- gas-phase dissociative ionization e⁻ + AlCl2(NEtMe) → AlCl2 + NEtMe⁺ (rearranged) + 2 e⁻: CCSD(T)//ωB97X-D3(BJ) (remark: not checked against measurements) thermodynamic threshold energy at 0 K 9.28 eV
- the gas-phase dissociative electron attachment e⁻ + SiH(OH)2 → SiH(OH) + OH⁻: ωB97M-V//ωB97X-D3(BJ) (remark: not checked against measurements) thermodynamic threshold energy at 0 K 2.09 eV
- F⁻ + RuF2(OH)⁺ ion-pair channel of gas-phase RuF3(OH) under electron impact: PBE0-D3(BJ)//ωB97X-D3(BJ) (remark: not checked against measurements; a ground state's spin is unsure) thermodynamic threshold energy at 0 K 9.93 eV
- gas-phase ion-pair formation e⁻ + Ru(CO)3(NCMe) → Ru(CO)3⁻ + MeCN⁺ + e⁻, NCMe: acetonitrile: r2SCAN-D4//ωB97X-D3(BJ) (remark: not checked against measurements) thermodynamic threshold energy at 0 K 11.21 eV